First-principles data

When tetragonal Sr2TiNbO6 (I4/m, no. 87) (+2% uniaxial strain along [110]) is calculated with BLYP, the N(E) within ~0.2 eV of EF is 0.226 states/eV per atom.